Simulation summary

Within RPBE, Si at the Σ5 (310)[001] symmetric tilt grain boundary in fcc Rh (1.09 solute atoms per nm²) (remark: the same calculation in r2SCAN missed its lab check) is found to have a most negative segregation energy among the sites, from the most stable site in bulk Rh (negative = attractive) of -0.66 eV.
Within CCSD(T)//ωB97X-D3(BJ), the gas-phase dissociative ionization e⁻ + GeMeF → GeF + CH3⁺ + 2 e⁻ (remark: not checked against measurements) is found to have a thermochemical threshold Eth(0 K) of 12.60 eV.